Simulation summary

Within r2SCAN+rVV10, Hf₀.₅Zr₀.₅O₂ (polar orthorhombic Pca2₁) doped with Mg on 3.12% of the cation sublattice and charge-balanced by vacancies on 1.56% of O sites (film orientation (001), +1% biaxial strain, Zr₁₆Hf₁₅MgO₆₃ simulation cell, one quasi-random structure) is found to have a mean Z* of Mg of 2.25 e, a mean Z* of Hf of 5.21 e, a mean Z* of Zr of 5.29 e and a mean Z* of O of -2.62 e.
The reaction MoCp2H2 → C10H11Mo* + H* (by C-H scission; MoCp2H2 = bis(cyclopentadienyl)dihydridomolybdenum) on bare Mo(110) slab (surface cell area 1.12 nm²) was studied in optB88-vdW//r2SCAN+rVV10 (remark: not checked against measurements), where its reaction energy from the separated reactants to the adsorbed products equals -3.18 eV.
gaseous RhF(CO)2⁻ (doublet, anion of: dicarbonylfluororhodium) was studied in ωB97X-D3(BJ), where its internuclear separation R(Rh–F) equals 2.035 Å, its shortest Rh–C bond length (central atom to ligand) equals 1.823 Å, its center-to-ligand d_max(Rh–C) equals 1.840 Å, its carbon–rhodium–carbon angle equals 91 °, its minimum bond angle θ(C–Rh–F) equals 123 ° and its largest C–Rh–F bond angle equals 146 °.
Nickel diffusion by exchange with a vacancy in TiC (Fm3̄m, No. 225) (replacing carbon, with a carbon-site vacancy as its partner) was studied in r²SCAN (remark: not checked against measurements), where its E_b(solute–vacancy), with E_b > 0 for attraction equals 0.21 eV.
Within r2SCAN+rVV10, a shorted capacitor of wurtzite AlN (0001) between VN(110) electrodes (8 cation planes thick, rock-salt VN strained to fit the film, abrupt single-domain model, planes counted from the interface that the polarization points away from) (remark: not checked against measurements; the electrode is strained by up to 7.3%; an electrode reconstructed) is found to have a N(E_F) in cation plane 7 of 0.0018 per eV per cation and a N(E_F) in cation plane 8 of 0.0097 per eV per cation.
tetragonal ZrAl₃ (D0₂₃ structure) was studied in r2SCAN+SOC + Boltzmann transport (remark: the same calculation in r2SCAN missed its lab check), where its electron-phonon resistivity at 673 K along [100] equals 21.5 uOhm cm, its electrical resistivity due to phonon scattering at 673 K, current along c equals 42.4 uOhm cm and its directionally averaged electron-phonon resistivity at 673 K equals 25.7 uOhm cm.
Within rev-vdW-DF2//r2SCAN+rVV10, the removal of one surface atom as LaBr3(g) on La₂O₃ (0001) facet (hexagonal phase, hydroxylated with OH, rearranged) with Br in place of OH at an areal density of 5.0 nm⁻² (1.20 nm² supercell) (remark: not checked against measurements; a rebuilt layer, which a real surface needn't reach; an upper bound) is found to have a ΔE_rem (minimum over sites found, any ligands supplied by the surface) of 5.50 eV.
The reaction CF3COOH → C2HO2F3(CH3)* (in which the surface's Si-C bond parts, with what it took from the surface in brackets) on methylated amorphous SiO₂ with 2.8 × 10¹⁴ Si-CH₃/cm² and 1.4 × 10¹⁴ OH/cm² (SiOCH model) (surface cell area 1.45 nm²) was studied in optB88-vdW//r2SCAN+rVV10 (remark: not checked against measurements; one patch of a glass that a learned potential made; the slab may have a lower form), where its reaction energy from the separated reactants to the adsorbed products equals -1.59 eV.
The reaction [C5H7O2]* + Ru(tmm)(CO)3 → [C5H7O2]Ru(tmm)(CO)2* + CO (Ru(tmm)(CO)3 = tricarbonyl(trimethylenemethane)ruthenium) at a full inhibitor layer of acetylacetone (enol) (bound by Hacac + OH* → C5H7O2* + H2O; 2.0 per nm²), less one molecule per cell, on amorphous TiO₂ surface bearing 4.1 OH groups per nm² (surface cell area 1.46 nm²) was studied in r2SCAN+rVV10 (remark: an unconfirmed saddle; one patch of a glass that a learned potential made), where its Bader charge of the reacting O atom at the transition state equals -1.23 e, its Bader charge of the reacting Ru atom at the transition state equals 0.88 e and its Bader charge of the reacting C atom at the transition state equals 1.17 e.
Within HSE, the Cᵢ-Ge(Si) associate in c-Si (charge +1, spin 1/2, about Cs symmetry, nucleus: Si with 1 C at 1.85 Å, 2 Si at 2.34 Å and 1 Ge at 2.50 Å, 1.85 Å from the atom with the most spin) (remark: sensitive to the k-mesh) is found to have a site spin magnetisation (Voronoi-cell integration) of 0.011 electrons, a net s-electron spin within the atom's projector augmented-wave sphere of -0.004 electrons, a p-orbital spin population in the atom's PAW sphere of -0.010 electrons and an atomic d spin population ρ_d (PAW sphere) of 0.012 electrons.
Al on Si's site next to interstitial H in Si2N2O (Cmc21) (charge 0, C1 symmetry, local vibrational mode: the highest of 2, mainly a stretch of N-H) was studied in r²SCAN, where its fraction of the mode's kinetic energy localized on the defect's H atom equals 0.94 and its mode kinetic energy fraction on N at 1.03 Å from the defect's H equals 0.06.
Within r²SCAN, a Wᵢ center in hexagonal GaN (at the global minimum of its migration energy profile) (remark: a rival form or path lies close; not checked against measurements) is found to have a defect relaxation volume in charge state +2 at E_F = E_VBM of 23.5 Å^3 and a relaxation volume (charge state +2, electron reservoir at the CBM) of 35.0 Å^3.
Within transition-state theory on HSE06-D3(BJ)//r2SCAN+rVV10, the etch step H2O2(g) → H2O (near the surface, with no covalent bond to it) + O (on the site's neighbour Si and a further Ge), with the surface's Si-Ge parted (the first reaction of H2O2 near the Si-Si back bond of (*Ge)(*GeH)(*Si)SiH) on Si0.5Ge0.5(100)-(2×1), with one H on each dimer atom (at a site with one Si that starts bonded to Si at 2.36, Si at 2.36, Si at 2.39 and Ge at 2.41 Å, 1.22 nm² cell) (remark: r2SCAN+rVV10 missed its lab check on barriers; another bond may react more easily; one random arrangement of the alloy) is found to have a log10(r/s⁻¹) for barrier crossing per vacant site from the gas at 1 Torr and 25 °C of -11.6, a log10(r/s⁻¹) for barrier crossing per vacant site from the gas at 1 Torr and 250 °C of -5.4, a log10(r/s⁻¹) for barrier crossing per vacant site from the gas at 1 Torr and 600 °C of -1.8, a log₁₀[k(25 °C)/s⁻¹] for reaction from the adsorbed complex of -5.5, a log₁₀[k(250 °C)/s⁻¹] for reaction from the adsorbed complex of 2.2 and a log₁₀[k(600 °C)/s⁻¹] for reaction from the adsorbed complex of 6.4.
the gas-phase reaction SbH2(NEt2) → SbH3 + EtN=CHMe was studied in ωB97M(2)//PBE0-D3(BJ) (remark: not checked against measurements), where its enthalpy of reaction at 298 K equals 51.6 kJ mol⁻¹.
Within ωB97M(2)//PBE0-D3(BJ), the gas-phase reaction GaF3 → GaF2 + F (remark: not checked against measurements) is found to have a bond dissociation enthalpy at 298 K of 497.8 kJ mol⁻¹.
The Oᵢ-Sn(In) associate in bixbyite In₂O₃ (Ia3̄, No. 206) (charge -1, on the In site with 6 O at 2.13 to 2.23 Å, atom: O with 1 Sn at 2.06 Å, 3 In at 2.15 to 2.31 Å and 6 O at 2.49 to 2.65 Å, part of the defect) was studied in PBEsol ΔSCF on r2SCAN geometries (remark: such values missed their lab check), where its binding-energy shift of the O 1s photoemission peak from its position in the defect-free material equals -1.31 eV.